Simulation summary

- CoNiO₃ [P1̄]: r2SCAN+U shifted to the HSE06 gap calculated absorption onset relative to the band gap 0.09 eV, lowest photon energy with direct absorption coefficient α_dir ≥ 10 μm⁻¹ 2.19 eV, direct absorption coefficient at 589 nm 0.00 per μm, limiting efficiency of a 0.5-micrometre-thick solar cell based on the direct absorption spectrum 19.5 %
- ZnTi₄Hf [P4/mmm]: DFT (r2SCAN) V_zz at the Hf nucleus -9.52 ×10²¹ V/m², Hf quadrupolar asymmetry parameter η_Q 0.00, absolute value of eQV_zz/h at the hafnium nucleus 776 MHz, maximum hafnium nuclear quadrupole resonance (NQR) frequency 166 MHz, V_zz at the Zn nucleus -1.73 ×10²¹ V/m², Zn quadrupolar asymmetry parameter η_Q 0.00
- Sr2Ag2IrO6 [C2/m]: hybrid DFT (HSE06) calculated energy band gap 1.4 eV
- Ba3CdPtO6 [R-3c]: DFT (r2SCAN) basal-plane hole effective mass 4.7 m_0, c-axis hole effective mass 1.3 m_0
- Ag₃CsCl₄ [Cmmm]: r2SCAN+rVV10 distance to the convex hull 130 meV/atom, cohesive energy per atom 2.91 eV/atom, ρ 4.40 g/cm³
- Mg3CuAl3Si2 [P-62m]: DFT (r2SCAN) intensity reflection coefficient at 450 nm 66 %, intensity reflection coefficient at 550 nm 57 %, intensity reflection coefficient at 633 nm 67 %, intensity reflection coefficient at 650 nm 69 %
- SrAg2SiS4 [I222]: DFT (r2SCAN) mean atoms-in-molecules (AIM) basin volume for Ag 20.7 Å³, mean atoms-in-molecules (AIM) basin volume for Sr 19.6 Å³, mean atoms-in-molecules (AIM) basin volume for Si 5.6 Å³, mean atoms-in-molecules (AIM) basin volume for S 27.4 Å³
- C₁₆H₂₀Cl₂FeMnN₆O₂ [P1̄]: r2SCAN+rVV10 2p orbital population per O atom (occupied states) 5.0, oxygen 2p band centre (filled states only, valence band top at zero) -5.88 eV, 2p orbital population per N atom (occupied states) 3.0, nitrogen 2p band centre (filled states only, valence band top at zero) -5.46 eV, 1s orbital population per H atom (occupied states) 0.6, hydrogen 1s band centre (filled states only, valence band top at zero) -7.47 eV